Computed values

Formula, Case, Method, Remark, Result
amorphous MoO3 with 4.1 OH per nm² (a model of molybdenum's native oxide), "reaction Hf(NMe2)4 → Hf(NMe2)3* + NMe2* (Hf(NMe2)4 = tetrakis(dimethylamido)hafnium) at a full inhibitor layer of 3-hexyne (bound by hexyne + H* → C6H11*; 2.7 per nm²), less one molecule per cell,, 1.46 nm² cell, gas at 10 Pa", transition-state theory on r²SCAN+rVV10, "not checked against measurements; a surface atom is drawn up, over an unknown barrier; from a constrained structure, not a true saddle; one patch of a glass that a learned potential made; the product can fall back, so it assumes a further step that takes 1 s; with estimated vibrations", "log10(r_net / s⁻¹) per site at 150 °C, competing reactions neglected 3.4; log10(r_net / s⁻¹) per site at 250 °C, competing reactions neglected -0.3; log10(r_net / s⁻¹) per site at 350 °C, competing reactions neglected -2.8"
pristine W(110), "reaction [C8H17S]* + MoCl5 → Cl* + [C8H17S]MoCl4 at a full inhibitor layer of 1-octanethiol (bound by OctSH → C8H17S* + ½ H2; 6.1 per nm²), 1.48 nm² cell, gas at 10 Pa", transition-state theory on optB88-vdW//r²SCAN+rVV10, "not checked against measurements; a higher saddle may lie on the way; from a constrained structure, not a true saddle; other bonds change too; the adsorbed precursor is ionized, so this holds only at about one per cell; the separated products may be too high; the top may be a constrained point on the way into the layer; with estimated vibrations", "log10(r_net / s⁻¹) per site at 250 °C, competing reactions neglected -26.0; log10(r_net / s⁻¹) per site at 400 °C, competing reactions neglected -20.6; log10(r_net / s⁻¹) per site at 550 °C, competing reactions neglected -17.1"
amorphous Al₂O₃ with 7.2 OH/nm², "reaction O-[C3H9Si]* + InCp → O-In* + [C3H9Si]C5H5 (InCp = (cyclopentadienyl)indium) at a full inhibitor layer of (dimethylamino)trimethylsilane (bound by SiMe3(NMe2) + H* → SiC3H9* + C2H7N; 2.7 per nm²), 1.11 nm² cell, gas at 10 Pa", transition-state theory on rev-vdW-DF2//r²SCAN+rVV10, not checked against measurements; an unconfirmed saddle; one patch of a glass that a learned potential made; the slab has a lower form; with estimated vibrations, "log10(r_net / s⁻¹) per site at 150 °C, competing reactions neglected -22.7; log10(r_net / s⁻¹) per site at 250 °C, competing reactions neglected -18.3; log10(r_net / s⁻¹) per site at 350 °C, competing reactions neglected -15.3"
bare Mo(110), "reaction InCp → In* + C5H5* (InCp = (cyclopentadienyl)indium) at a full inhibitor layer of butanethiol (bound by BuSH → C4H9S* + ½ H2; 5.9 per nm²), 1.54 nm² cell, gas at 10 Pa", transition-state theory on optB88-vdW//r²SCAN+rVV10, "not checked against measurements; a higher saddle may lie on the way; from a constrained structure, not a true saddle; other bonds change too; the inhibitors move aside, over an unknown barrier; the product can fall back, so it assumes a further step that takes 1 s; the top may be a constrained point on the way into the layer; with estimated vibrations", "log10(r_net / s⁻¹) per site at 150 °C, competing reactions neglected -34.2; log10(r_net / s⁻¹) per site at 250 °C, competing reactions neglected -30.2; log10(r_net / s⁻¹) per site at 350 °C, competing reactions neglected -27.5"
amorphous Si3N4 with 4.3 NH2 and 4.3 NH per nm², "reaction C4H11O3Si* + H2 → Si(nBu)(OH)3 + H* at a full inhibitor layer of butyltrihydroxysilane (bound by Si(nBu)(OH)3 + NH2* → SiC4H11O3* + NH3; 3.4 per nm²), 1.16 nm² cell, gas at 10 Pa", transition-state theory on ωB97M-V//r²SCAN+rVV10, r2SCAN+rVV10 missed its lab check on layers' densities and losses; its edge-sharing tetrahedra may be unusually reactive; one patch of a glass that a learned potential made; the slab has a lower form, "log10(r_net / s⁻¹) per site at 150 °C, competing reactions neglected -33.3; log10(r_net / s⁻¹) per site at 250 °C, competing reactions neglected -26.5; log10(r_net / s⁻¹) per site at 350 °C, competing reactions neglected -21.9; log10(r_net / s⁻¹) per site at 450 °C, competing reactions neglected -18.5"
amorphous HfO₂ with 6.7 OH/nm², "reaction Hf(NO3)4 → Hf(NO3)3* + NO3* at a full inhibitor layer of (dimethylamino)trimethylsilane (bound by SiMe3(NMe2) + H* → SiC3H9* + C2H7N; 2.5 per nm²), less one molecule per cell,, 1.19 nm² cell, gas at 10 Pa", transition-state theory on rev-vdW-DF2//r²SCAN+rVV10, "not checked against measurements; one patch of a glass that a learned potential made; the product can fall back, so it assumes a further step that takes 1 s; with estimated vibrations", "log10(r_net / s⁻¹) per site at 150 °C, competing reactions neglected 1.0; log10(r_net / s⁻¹) per site at 250 °C, competing reactions neglected -1.1; log10(r_net / s⁻¹) per site at 350 °C, competing reactions neglected -3.5"
pristine Ru(0001), "reaction C8H18O3P* → C8H17* + HO3P* at a full inhibitor layer of octylphosphonic acid (bound by OctPO3H2 → PC8H18O3* + ½ H2; 5.7 per nm²), 1.57 nm² cell", transition-state theory on rev-vdW-DF2//r²SCAN+rVV10, "r2SCAN+rVV10 missed its lab check on layers' densities and losses; a product that is written as adsorbed lies loose; faster ways of decomposing weren't searched; the product can fall back, so it assumes a further step that takes 1 s; the products may lie far above their lowest places; with estimated vibrations", "log10(r_net / s⁻¹) per site at 150 °C, competing reactions neglected -20.8; log10(r_net / s⁻¹) per site at 250 °C, competing reactions neglected -14.3; log10(r_net / s⁻¹) per site at 350 °C, competing reactions neglected -11.0; log10(r_net / s⁻¹) per site at 450 °C, competing reactions neglected -9.4"
TiN(111) + 1 ML O (next-layer N sites) + 1/3 ML H (on O), "reaction O-H* + Ru(C6H6)(chd) → O-Ru(C6H6)(chd·H)* (Ru(C6H6)(chd) = (benzene)(1,3-cyclohexadiene)ruthenium), 0.93 nm² cell, gas at 10 Pa", transition-state theory on rev-vdW-DF2//r²SCAN+rVV10, "this method missed its lab check on sticking probabilities; a lower path may exist; the product can fall back, so it assumes a further step that takes 1 s; the saddle may be that of another motion", "log10(r_net / s⁻¹) per site at 150 °C, competing reactions neglected -12.4; log10(r_net / s⁻¹) per site at 250 °C, competing reactions neglected -12.8; log10(r_net / s⁻¹) per site at 350 °C, competing reactions neglected -13.1; log10(r_net / s⁻¹) per site at 450 °C, competing reactions neglected -13.3"
amorphous InGaZnO₄ with 6.9 OH/nm², "reaction [C6H5N]H* + Ru(EtCp)2 → [C6H5N]Ru(EtCp)* + EtCpH (Ru(EtCp)2 = bis(ethylcyclopentadienyl)ruthenium) at a full inhibitor layer of aniline (bound by aniline + OH* → C6H6N* + H2O; 4.3 per nm²), 1.16 nm² cell, gas at 10 Pa", transition-state theory on rev-vdW-DF2//r²SCAN+rVV10, "not checked against measurements; from a constrained structure, not a true saddle; its electronic state is in doubt; one patch of a glass that a learned potential made; the final products' energy is unknown; the slab has a lower form; with estimated vibrations", "log10(r_net / s⁻¹) per site at 150 °C, competing reactions neglected -66.9; log10(r_net / s⁻¹) per site at 250 °C, competing reactions neglected -54.3; log10(r_net / s⁻¹) per site at 350 °C, competing reactions neglected -45.8"
bare Co(0001), "reaction CCTBA → C12H9Co2O6* + H* (by C-H scission; CCTBA = dicobalt hexacarbonyl tert-butylacetylene), 1.47 nm² cell, gas at 10 Pa", transition-state theory on rev-vdW-DF2//r²SCAN+rVV10, this method missed its lab check on sticking probabilities; with estimated vibrations, "log10(r_net / s⁻¹) per site at 150 °C, competing reactions neglected 4.1; log10(r_net / s⁻¹) per site at 250 °C, competing reactions neglected 4.1; log10(r_net / s⁻¹) per site at 350 °C, competing reactions neglected 4.0; log10(r_net / s⁻¹) per site at 450 °C, competing reactions neglected 4.0"
"Cu native-oxide surrogate, Cu₂O(100) with 5.6 bridging OH per square nanometer", "reaction Ru(EtCp)2 → C14H17Ru* + H* (by C-H scission, and then H2O leaves to the gas; Ru(EtCp)2 = bis(ethylcyclopentadienyl)ruthenium) at a full inhibitor layer of 3-hexyne (bound by hexyne + H* → C6H11*; 2.8 per nm²), 1.43 nm² cell, gas at 10 Pa", transition-state theory on r²SCAN+rVV10, "not checked against measurements; from a constrained structure, not a true saddle; the highest top is that of the by-product's leaving; with estimated vibrations", "log10(r_net / s⁻¹) per site at 150 °C, competing reactions neglected -21.0; log10(r_net / s⁻¹) per site at 250 °C, competing reactions neglected -17.0; log10(r_net / s⁻¹) per site at 350 °C, competing reactions neglected -14.3"
pristine Cu(111), "reaction HfCl4 → HfCl3* + Cl* at a full inhibitor layer of 1,3-diisopropylimidazol-2-ylidene (bound by IiPr → IiPr*; 1.3 per nm²), less one molecule per cell,, 1.48 nm² cell, gas at 10 Pa", transition-state theory on r²SCAN+rVV10, "not checked against measurements; the product can fall back, so it assumes a further step that takes 1 s; with estimated vibrations", "log10(r_net / s⁻¹) per site at 150 °C, competing reactions neglected -0.7; log10(r_net / s⁻¹) per site at 250 °C, competing reactions neglected -0.4; log10(r_net / s⁻¹) per site at 350 °C, competing reactions neglected -0.8"
"H/Si₀.₅Ge₀.₅(100)-(2×1) (two H per dimer, one on each atom)", "reaction Ge-H* + Hf(NEtMe)4 → Ge-Hf(NEtMe)3* + HNEtMe (Hf(NEtMe)4 = tetrakis(ethylmethylamido)hafnium), 1.22 nm² cell, gas at 10 Pa", transition-state theory on rev-vdW-DF2//r²SCAN+rVV10, this method missed its lab check on sticking probabilities; crowded by its periodic images; one random arrangement of the alloy, "log10(r_net / s⁻¹) per site at 150 °C, competing reactions neglected 2.6; log10(r_net / s⁻¹) per site at 250 °C, competing reactions neglected 1.6; log10(r_net / s⁻¹) per site at 350 °C, competing reactions neglected 0.9; log10(r_net / s⁻¹) per site at 450 °C, competing reactions neglected 0.3"
wurtzite CoO(0001) with 5.7 bridging OH per nm² (a model of native cobalt oxide), "reaction MoO2Cl2 → MoO2Cl* + Cl* at a full inhibitor layer of 3-hexyne (bound by hexyne + H* → C6H11*; 2.8 per nm²), less one molecule per cell,, 1.40 nm² cell, gas at 10 Pa", transition-state theory on r²SCAN+rVV10, "not checked against measurements; a lower path may exist; a surface atom is drawn up, over an unknown barrier; from a constrained structure, not a true saddle; the rate leaves out the wait in a deeper state, so may be far too fast; the reference layer relaxed to a lower form; the top may be a constrained point on the way into the layer; with estimated vibrations", "log10(r_net / s⁻¹) per site at 250 °C, competing reactions neglected -7.1; log10(r_net / s⁻¹) per site at 400 °C, competing reactions neglected -2.5; log10(r_net / s⁻¹) per site at 550 °C, competing reactions neglected -0.5"
m-ZrO₂(1̄11) hydroxylated with 4.5 bridging OH nm⁻², "reaction Ru(acac)3 → Ru(acac)2* + acac* (Ru(acac)3 = tris(acetylacetonato)ruthenium), 1.33 nm² cell, gas at 10 Pa", transition-state theory on r²SCAN+rVV10, "this method missed its lab check on sticking probabilities; a lower, reacted state exists; the product can fall back, so it assumes a further step that takes 1 s; with estimated vibrations", "log10(r_net / s⁻¹) per site at 150 °C, competing reactions neglected 0.0; log10(r_net / s⁻¹) per site at 250 °C, competing reactions neglected -1.0; log10(r_net / s⁻¹) per site at 350 °C, competing reactions neglected -2.9; log10(r_net / s⁻¹) per site at 450 °C, competing reactions neglected -5.0"
pristine Pt(111), "reaction Ru(tmm)(CO)3 → C7H5O3Ru* + H* (by C-H scission; Ru(tmm)(CO)3 = tricarbonyl(trimethylenemethane)ruthenium) at a full inhibitor layer of butanal (bound by butanal → C4H7O* + ½ H2; 5.4 per nm²), 1.67 nm² cell, gas at 10 Pa", transition-state theory on rev-vdW-DF2//r²SCAN+rVV10, "not checked against measurements; a higher saddle may lie on the way; an unconfirmed saddle; assumes that the H is carried off; the inhibitors move aside, over an unknown barrier; the reference layer relaxed to a lower form; with estimated vibrations", "log10(r_net / s⁻¹) per site at 150 °C, competing reactions neglected -38.7; log10(r_net / s⁻¹) per site at 250 °C, competing reactions neglected -31.7; log10(r_net / s⁻¹) per site at 350 °C, competing reactions neglected -26.9"